[TM] In5NAsPSb2 [Pm] (remark: doubtful: it includes the strain energy of another functional's geometry): formation energy referenced to the R3m phases of In5NP2Sb2 and In5NAs2Sb2 = 0.375 meV atom⁻¹